1. beta-silicon carbide, interstitial As (As_i), defect charge +5, carrier-phonon scattering not included: r2SCAN + T-matrix and Boltzmann transport (remark: this method missed its lab check on dopants that give free carriers; the defect's scattering is probably a little low; may not be converged in the phonon mesh) defect concentration nd that lowers κL by 10% at 300 K 2.7e+18 cm⁻³, defect concentration nd that lowers κL by 50% at 300 K 4.5e+19 cm⁻³
2. aluminum nitride (AlN), Gd replacing Al (GdAl), defect charge q = 0, orientation-averaged: HSE06 (partly with r2SCAN force constants) + T-matrix and Boltzmann transport (remark: the same calculation in r2SCAN missed its lab check) defect concentration nd that lowers κL by 10% at 300 K 1.4e+18 cm⁻³, defect concentration nd that lowers κL by 50% at 300 K 3.8e+19 cm⁻³
3. gallium(III) nitride (GaN), Al replacing Ga (AlGa), defect charge q = 0, orientation-averaged: HSE06 (partly with r2SCAN force constants) + T-matrix and Boltzmann transport (remark: the same calculation in r2SCAN missed its lab check) defect concentration nd that lowers κL by 10% at 300 K 2.3e+19 cm⁻³, defect concentration nd that lowers κL by 50% at 300 K 5.2e+20 cm⁻³
4. C [Fd-3m], Te on C's site, charge +2, no free-carrier scattering: r2SCAN + T-matrix and Boltzmann transport (remark: this method missed its lab check on dopants that give free carriers) defect concentration nd that lowers κL by 10% at 300 K 1.1e+18 cm⁻³, defect concentration nd that lowers κL by 50% at 300 K 1.7e+19 cm⁻³